DFT results

We ran transition-state theory on rev-vdW-DF2//r²SCAN+rVV10 on the etch step (*NH)(*O)2SiF + H2O(g) → (*O)2SiF(OH)···*NH2 (H2O adding across the Si-N back bond; NH in place of one of the site's O neighbours) on α-cristobalite SiO2(101) with 4.9 single Si-OH groups per nm² (1.63 nm² cell) (remark: r2SCAN+rVV10 missed its lab check on barriers) and found that its log10 r (r in s⁻¹ per free site) from the gas phase at 1 Torr, 25 °C is -12.0, its log10 r (r in s⁻¹ per free site) from the gas phase at 1 Torr, 250 °C is -6.1, its log10 r (r in s⁻¹ per free site) from the gas phase at 1 Torr, 600 °C is -2.9, its common logarithm of the elementary-step rate constant in s⁻¹ at 25 °C, referenced to the adsorbed state is -11.0, its common logarithm of the elementary-step rate constant in s⁻¹ at 250 °C, referenced to the adsorbed state is -1.2 and its common logarithm of the elementary-step rate constant in s⁻¹ at 600 °C, referenced to the adsorbed state is 4.0.